## La<sub>6</sub>Ir<sub>2</sub>O (No. 14)
r²SCAN results
density: 8.21 g/cm³
energy above competing phases: 30 meV/atom
cohesive energy: 5.65 eV/atom
states at Fermi level: 0.74 per eV per atom